r2SCAN + one-dimensional multiphonon theory with HSE06 coupling run on gallium nitride (GaN), complex formed by a substitutional fluorine impurity at the nitrogen site and a substitutional scandium impurity at the gallium site (F_N–Sc_Ga), net magnetization 1 μB (q = +1), 0 μB (q = 0) (remark: one charge is never the lowest (negative U); it has rearranged away from the named sites; near or past the s-wave limit, so it only shows fast capture; such values missed their lab check badly, and real capture can be far faster) finished: σ_n (direct multiphonon, 300 K, q = +1) = 2.3e-13 cm²
rev-vdW-DF2 run on bare Rh(111) surface, band of the bend of SiH bonded to three Rh (2 modes per cell) at the reacting site before the step SiH3* → SiH2* + H* (earlier: SiH4 dissociates at its bond to H), 1.0 nm² per periodic cell (remark: such values missed their lab check in r2SCAN+rVV10; two H had left the Si atom beforehand, which the equation doesn't show) finished: harmonic freq. (intensity-weighted avg.) = 492 cm^-1
hybrid DFT (HSE06) run on C-type La2O3, interstitial argon (Ar_i) (remark: the carriers may be the host's own; a lower state may be missing; this method missed its lab check on levels) finished: photoluminescence linewidth at 300 K for recombination of a valence-band hole with the defect in charge state -1 = 0.58 eV
r2SCAN ΔSCF on r2SCAN+rVV10 geometries run on hydroxylated wurtzite ZnO(0001), with 5.6 bridging OH per nm², surface O atom (bonded to H and 2 Zn; 0.1 Å above the adsorbate-free surface's top heavy atom; one of 2 alike) beside the adsorbed product of the step O-H* + Hf(NMe2)4 → O-Hf(NMe2)3* + HNMe2, coverage 0.92 per nm² (remark: its lab check passed, but had no case like this; the slab has an unscreened polarization field; the product may have lower forms) finished: O 1s XPS shift due to final-state effects, measured from the substrate's own peak = 0.96 eV
PBEsol ΔSCF on r2SCAN+rVV10 geometries run on bare, unpassivated (-111) surface of the monoclinic polymorph of ZrO2, W atom (in F4W; bonded to 4 F, and to 2 O of the surface) of the adsorbed product of the step WF5* → WF4* + F* (earlier: WF6 dissociates at its bond to F), surface coverage 0.75 nm⁻² (remark: its lab check passed, but had no case like this; its calibration, in a metal, may not carry over; the product may have lower forms; less sure, as electrons probably drifted into a level that the hole pulls down; less sure for a transition metal in a compound) finished: W 4f7/2 binding energy (referenced to the vacuum level of the adsorbate-free surface, calibrated to one measured line) = 41.06 eV
DFT (r2SCAN) run on RhAl intermetallic (Pm-3m, no. 221), iron diffusion via vacancies, Al sublattice, paired with V_Al, rich limits at the elemental references or the onset of spontaneous vacancy formation, other compounds not considered (remark: this method missed its lab check; diffusion in real samples may be far faster) finished: activation energy of diffusion with equilibrium vacancies, Rh-rich = 2.60 eV, activation energy of diffusion with equilibrium vacancies, Al-rich = 4.38 eV
HSE06+D3(BJ)//r2SCAN+rVV10 run on lone rhodium adatom on the bare (-111) facet of monoclinic-phase HfO2 (remark: the same calculation in r2SCAN+rVV10 missed its lab check on metal adatoms; the adatom is metastable, as it's lower once it enters or rearranges the surface) finished: energy change on adsorbing an isolated atom on the surface (negative if bound) = -2.462 eV
DD-PBE0 on HSE06 geometries run on cubic Y2O3 (Ia-3, no. 206), complex formed by a substitutional germanium impurity at the yttrium site and interstitial hydrogen (Ge_Y–H_i), charge +1, spin 1/2, on the Y site with 6 O at a mean 2.28 Å, about C1 symmetry, nucleus: H with 1 O at 0.98 Å and 2 Y at 2.58 to 2.73 Å, part of the defect, 2.11 Å from the atom with the most spin (remark: this charge is never the stable one) finished: isotropic component of the ¹H hyperfine tensor = -22.7 MHz, ¹H dipolar hyperfine coupling T (A∥ = a_iso + 2T) = 24.4 MHz, integrated spin magnetization in the atom's Voronoi volume = 0.161 electrons
binary-encounter-Bethe (BEB) theory on Hartree-Fock orbitals with an ωB97M-V threshold run on gaseous ZnCl2(OMe2), name: dichloro(dimethyl ether)zinc (remark: this method missed its lab check) finished: total electron ionization (EI) cross-section maximum = 15.7 Å²
HSE06-D3(BJ)//r2SCAN+rVV10 run on amorphous Si2N2O surface bearing 1.7 NH2 groups, 3.4 OH groups and 3.4 NH groups per square nanometer, etch step (*N)(*O)2Si(NH2) + HCl(g) → (*N)(*O)SiCl(NH2) + *OH (HCl breaking the Si-O back bond), 1.18 nm² slab cell, reaction at the Si with starting bonds of 1.63 and 1.64 Å to O and 1.71 and 1.72 Å to N, of which the 1.63 Å one is cleaved (remark: its edge-sharing tetrahedra may be unusually reactive; one patch of a glass that a learned potential made; one site of one small amorphous model; the surface is metastable, as it has a lower form) finished: calculated band gap of the thin slab with adsorbed products, including surface states = 5.31 eV
optB88-vdW//rev-vdW-DF2 run on SiH3SiHSiH3 adsorbed on Si-terminated CoSi2(111) precovered with 5.4 Co per nm², slab cell with a surface area of 1.12 nm² (remark: the same calculation in rev-vdW-DF2 missed its lab check on clean surfaces; an adsorbed state may be short-lived) finished: energy of formation from SiH4(g) and H2(g) = -2.96 eV
hybrid DFT (HSE06) run on rutile GeO2 (P42/mnm, no. 136), substitutional cobalt impurity at the germanium site (Co_Ge), charge -2, spin 3/2, about D2h symmetry, nucleus: Ge with 6 O at 1.81 to 1.93 Å, 3.43 Å from the atom with the most spin, mean of 4 alike (remark: the isotropic part lacks core polarization) finished: isotropic ⁷³Ge hyperfine constant = -1.00 MHz, ⁷³Ge axial hyperfine parameter b (defined by A∥ = a + 2b) = -0.07 MHz
hybrid DFT (HSE06) run on alpha-quartz SiO2 (P3221), Al on Si's site next to S on O's site, charge +2, spin 1/2, about C1 symmetry, nucleus: S with 1 O at 1.58 Å and 1 Si at 2.35 Å, part of the defect and with the most spin (remark: the isotropic part lacks core polarization) finished: isotropic ³³S hyperfine constant = 35.2 MHz, uniaxial hyperfine constant (A∥ − a)/2 of sulfur-33 = 80.7 MHz
PBEsol ΔSCF on r2SCAN+rVV10 geometries run on bare 4H-SiC(11-20), surface C atom (bonded to H and 3 Si; level with the adsorbate-free surface's top heavy atom) beside reacted HCl (split into Cl (on Si) and H (on C)), coverage 0.93 per nm² (remark: other products may be lower) finished: C 1s binding energy (referenced to the vacuum level of the adsorbate-free surface, calibrated to one measured line) = 288.97 eV, C 1s chemical shift referenced to the substrate's own C 1s line = 0.87 eV
DFT (r2SCAN) run on bixbyite In2O3 (Ia-3, no. 206), complex formed by a substitutional nitrogen impurity at the oxygen site and a substitutional nitrogen impurity at the oxygen site (N_O–N_O), charge +1, C2 symmetry, atom: the other of the defect's two N, with 1 N, 3 In and 1 O as neighbours finished: ω_E (stiffest axis, all other atoms clamped) = 734 cm^-1, Einstein wavenumber along the intermediate principal axis (all other atoms fixed) = 437 cm^-1, lowest principal Einstein frequency of the atom with the rest of the lattice held fixed = 432 cm^-1
ωB97M-V/SMD//B3LYP-D4 run on cleavage of the Ti–O bond of the titanium silicate cluster model TiF3-OSi(OH)3 by HF2⁻ in water, pathway with the entering group first bound to the metal, at 1 M etchant with 3 more explicit waters (remark: this method missed its lab check; includes the metal's uptake of water; the metal may hold too few waters; forms with a further bridge, which can be much lower, were left out) finished: electronic energy of the third intermediate relative to the separated reactants, with the bond whole and a new group other than water on the metal = -167.2 kJ/mol, E_el(TS4, Ti–O cleavage) − E_el(separated reactants) = -135.8 kJ/mol, electronic energy change from the isolated reactants to the product complex = -168.8 kJ/mol
hybrid DFT (HSE06) run on beta-Si3N4, complex formed by a substitutional carbon impurity at the silicon site and a vacancy on the nitrogen sublattice (C_Si–V_N), at the N site with 3 Si neighbors (average distance 1.74 Å), spin moment 1 μB in the -2 charge state and 0 μB in the -3 charge state, with the -2 charge state in a metastable structure (remark: it has rearranged away from the named sites; the same atoms are lower as another defect) finished: charge-state transition level (-2/-3) referenced to the VBM = 3.76 eV, charge-state transition level (-2/-3) under the CBM = 2.01 eV
hybrid DFT (HSE06) run on aluminum nitride (AlN), complex formed by a substitutional zinc impurity at the aluminum site and a substitutional zirconium impurity at the aluminum site (Zn_Al–Zr_Al), charge -1, spin 1/2, about Cs symmetry, nucleus: N with 3 Al at 1.86 to 1.87 Å and 1 Zr at 2.26 Å, 2.26 Å from the atom with the most spin finished: isotropic hyperfine parameter A_iso of ¹⁴N = -2.77 MHz, nitrogen-14 anisotropic hyperfine parameter (A∥ − a)/2 = 1.42 MHz, e²Qq/h (¹⁴N) = 0.30 MHz, asymmetry of the EFG tensor = 0.34, integrated spin magnetization in the atom's Voronoi volume = 0.050 electrons, atomic s spin population ρ_s (PAW sphere) = -0.001 electrons
r2SCAN-D4//ωB97X-D3(BJ) run on gaseous RhI2, name: rhodium diiodide (remark: not checked against measurements; a ground state's spin is unsure; this method's vertical and adiabatic electronic energies are in an impossible order, so at least one is poor) finished: first vertical ionization energy = 8.60 eV, adiabatic IP (cation undergoes rearrangement) = 9.08 eV
ωB97M-V/C-PCM//B3LYP-D4 run on Si–N bond cleavage in Si(NH2)(OH)2-NH2 (a silicon nitride cluster model) by HF2⁻ with NH4⁺ in aqueous solution, associative mechanism, 3 additional explicit waters, preformed etchant complex at 1 mol/L (remark: this method missed its lab check; ωB97M-V's Si-N barriers are far below those from measured etch rates) finished: Gibbs energy of activation at 25 °C taken as the largest increase from the reactants or any preceding minimum = 29.9 kJ/mol, log10 of the Eyring rate constant per bond (s⁻¹) at 25 °C and 1 M preassociated etchant = 7.6
RPBE ΔSCF on r2SCAN+rVV10 geometries run on bare Co(0001), C atom (bonded to H and 2 C, and to Co of the surface; C-C 1.43 to 1.44 Å, C-surface Co 2.36 Å; one of 2 alike) of intact adsorbed PhSH, coverage 1.19 per nm² (remark: its lab check passed, but had no case like this; at best metastable, as a reacted form is lower) finished: binding energy of the C 1s photoemission line (zero at the Fermi level, calibrated using one measured line) = 284.79 eV
DFT (r2SCAN) run on beryllium selenide (BeSe) (F-43m, no. 216), (100) surface plane, relaxed 1×1 slab with Se and Be terminations, thickness 18.1 Å, interlayer spacing at the cut 1.29 Å, Se-terminated side, Be at a depth of 1.24 Å from the outermost atom (remark: may depend on the slab's thickness) finished: outward displacement from the ideal bulk position = 0.02 Å, in-plane displacement from the bulk position = 0.00 Å, Bader charge = 1.61 e, minimum Be-Se distance = 2.209 Å, site-resolved magnetic moment = 0.00 μB
LAK on r2SCAN geometries run on amorphous In-Ga-Zn oxide (In:Ga:Zn = 2:1:2), O atom (bonded to 2 In, 1 Ga and 1 Zn; 3.19 Å from the defect) at an O vacancy holding one H (charge +1; as H on metal; the missing O was bonded to 1 In, 1 Ga and 1 Zn; nearest metals Ga at 1.9 Å, Zn at 2.2 Å, Zn at 2.7 Å, In at 3.0 Å and Ga at 3.7 Å) (remark: such values missed their lab check; a learned potential made the glass) finished: ¹⁷O QCC (C_Q) = -2.30 MHz
rev-vdW-DF2 run on Al(C2H5)2(EtCp) adsorbed on Al-terminated NiAl(100) (remark: an adsorbate's ring lies on the surface, and has nearly left its metal; some starts fell apart, so it may be short-lived) finished: ΔZPE of adsorption = -0.11 eV, total net Bader charge summed over the adsorbate atoms = -2.89 e, adsorbate-induced work function change, one adsorbate per 1.49 nm² = -0.07 eV, highest adsorbate normal-mode frequency (harmonic approximation) = 3000 cm^-1